Li2Ac3OsO9 in P-3m1, No. 164 by r2SCAN -> magnitude of the Os spin magnetic moment with spin-orbit coupling 0.46 μ_B, total spin mag. moment incl. SO coupling 0.95 μB per formula unit
RbPu2Br6 in P-31m by r2SCAN+U -> magnitude of the Pu spin magnetic moment with spin-orbit coupling 5.05 μ_B, total spin mag. moment incl. SO coupling 10.72 μB per formula unit